Formula; Space group; Case; Method; Result
In3AlP4; Cm; -; r²SCAN; mean electron mass 0.12 m_e
BeCd2Se3; P3m1, No. 156; -; GGA-PBEsol; "density 5.362 g/cm³; mean distance to the nearest neighbour 2.429 Å; lattice constant a 4.061 Å; lattice constant c 10.21 Å; mean distance from the Be site to its 4 nearest neighbours 2.363 Å"
PtZrS4; P2/m, No. 10; +1.2% uniaxial deformation along [010]; PBE+D3(BJ); "energy relative to the unstrained cell 1.268 meV/atom; uniaxial stress, positive in tension 1.760 GPa"
Ti2HfC3; I4/mmm; -; SCAN; density of states within about 0.2 eV of the Fermi level 0.123 states/eV per atom